First-principles data

Calculations on a complex of a substitutional O impurity at the N site and a N-on-B antisite in hexagonal BN (S = 1/2 center of roughly Cs symmetry in charge state 0, lattice constants from experiment) with PBEsol on HSE06 geometries yield a total boron spin population of 0.19 electrons, a total nitrogen spin population of 0.78 electrons and a total oxygen spin population of 0.03 electrons.